- Zr diffusion along the Σ7 (21-30)[0001] symmetric tilt grain boundary in hcp Ru: RPBE (remark: the same calculation in r2SCAN missed its lab check; may depend on the cell's width) energy barrier for Zr interstitial or interstitialcy migration along [0001] 3.78 eV